PBEsol run on Al4PAs2Sb (P-42m, no. 111) finished: single-crystal elastic constant C13 = 52.61 GPa, single-crystal elastic constant C33 = 104.0 GPa, single-crystal elastic constant C44 = 48.24 GPa, ν_VRH = 0.273, theoretical Vickers hardness (H_v, empirical model) = 5.637 GPa, longitudinal sound velocity v_l (polycrystalline) = 5.769 km/s
LDA run on AlB4As5 (R3m, no. 160) finished: calculated E_g = 0.00 eV